DFT results

HSE06 run on tetragonal MnZn3Te4 in P-42m finished: formation energy per atom = -0.64 eV/atom
PBEsol run on tetragonal TiIrNiZn in I-4m2 finished: incompressibility = 213 GPa
mBEEF run on trigonal MgCu2S2 in P-3m1 finished: atomic volume = 15.4 Å^3/atom
GFN1-xTB (tight binding) run on CaF2-type nickel disilicide, biaxially strained by -0.75% in the (110) plane finished: strain energy Es = 0.452 meV atom⁻¹, average in-plane stress (tensile positive) = -0.606 GPa
PBEsol run on trigonal PdInNiSn2 in P3m1 finished: incompressibility = 101 GPa
PBEsol run on cubic ScIrAg6 in Fm-3m, keeping the ScIrRh6 lattice (remark: doubtful) finished: DOS near EF (about ±0.2 eV) = 0.509 states/eV per atom
AM05 run on ZrTiFe4 in F-43m (remark: doubtful) finished: formation energy per atom = -0.31 eV/atom
SCAN+rVV10 run on orthorhombic MgIrZn in Imma finished: calculated electronic band gap = 0.00 eV